DFT results

AlNbO₄ (space group No. 3), P(O) (site 4 of 6), site fraction 1/24 by HSE06 → energy of substitution 6.0 eV
Sc2Ag2C (space group R-3m), (10-11) surface, 11.2 Å film by HSE06 → electronic DOS in a window of about ±0.2 eV centered on the Fermi energy 0.367 states/eV per atom
Ta₂Ru₃Co₃ (space group No. 99), Pt(Co) (next to 4 Co, 4 Ru and 4 Ta), site fraction 1/12 by r2SCAN → electronic DOS in a window of about ±0.4 eV centered on the Fermi energy 0.974 states/eV per atom
Cs2MnF2Cl4 (space group I4/mmm), neutral H interstitial, 36-atom cell by PBEsol → total magnetic moment per cell 13 μB, largest on-site spin moment 2.609 μB
Y₂HfGa₂, slab cut parallel to the (100) plane, ~14 Å thick, indexed on the ordered crystal's axes, outermost Ga replaced by Pb by r2SCAN → electronic DOS in a window of about ±0.2 eV centered on the Fermi energy 0.976 states/eV per atom
CaMg₂S₃(010) (space group No. 71), film thickness 10.8 Å by HISS → EA 1.5 eV
BaAg2 (space group P6/mmm) by PET-MAD-S 1.6 (machine-learned potential) → Voigt–Reuss–Hill shear modulus 16.18 GPa, VRH Young's modulus 43.06 GPa, second-order elastic constant C11 74.83 GPa, second-order elastic constant C12 44.01 GPa, second-order elastic constant C13 28.35 GPa, second-order elastic constant C33 48.22 GPa
Li2CuRhO4 (space group P2/m) by r2SCAN → a 5.330 Å, b lattice parameter 2.807 Å, length of lattice vector c 5.591 Å
ZrNi₂Si, slab cut parallel to the (101̄0) plane, ~10 Å thick, indexed on the ordered crystal's axes, outermost Ni replaced by Pt by PBEsol → electronic DOS in a window of about ±0.2 eV centered on the Fermi energy 0.681 states/eV per atom
TiHfTaSe₆ (space group No. 1) by r2SCAN+D3(BJ) → a 3.590 Å, b lattice parameter 6.169 Å, length of lattice vector c 9.513 Å
TiWNi2Si2 (space group P21/m), (010) surface, 7.2 Å film by LDA → electronic DOS in a window of about ±0.2 eV centered on the Fermi energy 0.899 states/eV per atom
La2BiO2 (space group I4/mmm), neutral Bi vacancy, 25-atom cell, from the pure elements by PBEsol → defect formation enthalpy ΔH_f 1.4 eV
Zr₂S₃ (space group No. 148), Hf(Zr) (site 2 of 3), site fraction 1/16 by PBEsol → electronic DOS in a window of about ±0.4 eV centered on the Fermi energy 0.416 states/eV per atom
Sr₂PdNiAs₄ (space group No. 6), Ag(Pd), site fraction 1/4 by PBEsol → a 4.382 Å, b lattice parameter 4.548 Å, length of lattice vector c 8.570 Å, ⟨d⟩ from the doped site to its 5 NNs 2.614 Å, relative variation of the volume per atom 0.830 %
Ge₂As₂Te₅ (space group No. 164), In(Te) (next to 3 As), site fraction 1/20 by LAK (remark: doubtful: it includes the strain energy of another functional's geometry) → energy of substitution -0.4 eV
Y₅PtSe₄(100) (space group No. 139), film thickness 6.0 Å by r2SCAN → surface formation energy 1.1 J/m2
LiCd₂GaTe₄ (space group No. 121) by PBEsol → second-order elastic constant C44 19.42 GPa, max. Γ phonon freq. (computed cell) 315.6 cm-1, polycrystalline Poisson's ratio ν (Hill average) 0.330, longitudinal wave velocity of the polycrystalline aggregate 3.161 km s⁻¹, speed of sound (shear waves, polycrystal) 1.593 km s⁻¹, Debye temperature Θ_D from the average sound velocity 168.2 K
La₂Ni₃Si₂(100) (space group No. 12), film thickness 9.5 Å by HSE06 → calculated band gap 0.0 eV
InAuAs2 (space group C2/m), (010) surface, 5.5 Å film by r2SCAN+SOC → calculated band gap 0.0 eV
Ba₂LiOsO₆ (space group No. 225), V(Li)⁰, simulation box of 40 atoms by AM05 → electronic DOS in a window of about ±0.4 eV centered on the Fermi energy 0.471 states/eV per atom
BaCa4Te2Se3 (space group Cm) by LDA (remark: doubtful: it includes the strain energy of another functional's geometry) → E_f -1.9 eV/atom
Ga₂SSeTe(010) (space group No. 9), film thickness 10.3 Å by HSE06 → EA 4.1 eV
SrPd₂Ga (space group No. 166) by r2SCAN-L → electronic DOS in a window of about ±0.4 eV centered on the Fermi energy 0.407 states/eV per atom
LaAgS₂O₈ (space group No. 164) by HSE06 → E_f -1.9 eV/atom
LiBa2ReN4 (space group P21/m), W substituting for Re, 12.5% W by r2SCAN → total magnetic moment per cell 1 μB, largest on-site spin moment 0.488 μB
HfSe₂ (space group No. 12) by AK13 → reciprocal of the direction-averaged inverse hole effective mass 0.368 m₀
Hf4SnC2Se (space group P-6m2), S substituting for Se, 1 in 4 by r2SCAN → a 3.381 Å, length of lattice vector c 13.33 Å, ⟨d⟩ from the doped site to its 6 NNs 2.708 Å, relative variation of the volume per atom -0.745 %
ZrS₂ (space group No. 166), nanosheet, 3-layer slab by HSE06+D3 → calculated min. direct gap 2.585 eV
ZnAs2 (space group P21/c), Mn substituting for Zn (site 1 of 2), 1 in 8 by PBEsol (remark: doubtful: the moment doesn't fit the electron count, so bands are partly filled on this k-mesh) → total magnetic moment per cell 4.778 μB, largest on-site spin moment 3.814 μB
Mo₂RuAl₅ (space group No. 123), Pd(Ru), site fraction 1/4 by optB88-vdW (remark: doubtful: it includes the strain energy of another functional's geometry) → energy of substitution -0.8 eV
Pd₃Te₂(110) (space group No. 63), film thickness 11.1 Å by r2SCAN → vacuum work function 4.8 eV
ordered Ta₀.₆₂₅Nb₀.₃₇₅C (space group No. 166), Hf(Nb) (site 2 of 2), Hf doping level: 16.7% by BEEF-vdW → electronic DOS in a window of about ±0.4 eV centered on the Fermi energy 0.330 states/eV per atom